Compound, Symmetry, System, Theory, Remark, Result, measured
Nb3Au2, I4/mmm, "Fe_{Au} defect, site fraction 1/10", HISS, -, density of states within about 0.4 eV of the Fermi level 0.455 states/eV per atom; spin polarisation near the Fermi level 0.85 %; net spin moment of the cell 2.647 μB; largest spin moment on one atom 3.191 μB, -
Mo2Rh2Pt5, C2/m, "(100) surface plane, thickness t = 16.5 Å", r²SCAN, -, surface energy 2.3 J/m², -
Ti2Ru, I4/mmm, "(100) surface plane, thickness t = 7.6 Å", HSE06, -, calculated band gap 0.0 eV, -
Ni2Fe2CoPd2, Pm, -, PBEsol, -, density 9.848 g/cm³; mean distance to the nearest neighbour 2.479 Å; lattice constant a 4.462 Å; lattice constant b 2.594 Å; lattice constant c 14.69 Å; β of the conventional cell 96.64 °, -
PtZn2Al, P63/mmc, "neutral Al_{Zn} defect, 32 atoms per supercell, pure elements as reference", PET-MAD-S 1.6 (machine-learned potential), -, formation energy -0.5 eV, -
Mg2LaAu4Zn, R-3m, "(11-20) surface plane, thickness t = 11.3 Å", r2SCAN+D3(BJ)-ATM, doubtful, density of states within about 0.2 eV of the Fermi level 0.541 states/eV per atom, -
LaNi4Zn2, I4/mmm, "neutral Ni-on-Zn antisite, 28-atom cell, from the pure elements", PBEsol, -, formation energy 0.4 eV, -
SrCaSn2Te4, P2/m, "neutral Sn-on-Te antisite (next to 2 Ca, 3 Sn and 1 Sr), 32-atom cell", LDA, "doubtful: the moment doesn't fit the electron count, so bands are partly filled on this k-mesh", net spin moment of the cell 0.819 μB; largest spin moment on one atom 0.273 μB, -
Ti13Nb3, Amm2, -, r2SCAN+SOC, -, density of states within about 0.4 eV of the Fermi level 1.305 states/eV per atom, -
Ti2Rh, I4/mmm, "Ru_{Rh} defect, site fraction 1/9", r2SCAN+SOC, doubtful, substitution energy 0.2 eV, -
CdI2-type NiO2, -, "Hf_{Ni} defect, site fraction 1/9", evGW0@r2SCAN, -, calculated widest gap near the Fermi level 2.155 eV; calculated gap between filled and empty levels 2.155 eV, -
Pd5Se, C2/m, "(010) surface, 4.3 Å film", PBEsol, -, calculated band gap 0.0 eV, -
WCr3, P4/mmm, -, r²SCAN, doubtful, density of states within about 0.4 eV of the Fermi level 0.269 states/eV per atom; spin polarisation near the Fermi level -19.99 %; largest spin moment on one atom 2.537 μB, -
Cr2Ag2SbS6, C2/m, -, MACE-MPA-0 (machine-learned potential), -, shear modulus (Hill average) 15.80 GPa; Young's modulus (Hill average) 43.07 GPa; Poisson's ratio (Hill average) 0.363; longitudinal speed of sound in a polycrystal 4.175 km/s; transverse speed of sound in a polycrystal 1.937 km/s; elastic Debye temperature 229.3 K, -
InAlS3, R3c, -, LDA, -, volume 19 Å³ per atom, -
brownmillerite Ca2Al2O5, -, -, r²SCAN, -, formation energy -3.4 eV per atom, Ca2Al2O5 (phase not stated): formation enthalpy -704 kcal/mol (298 K)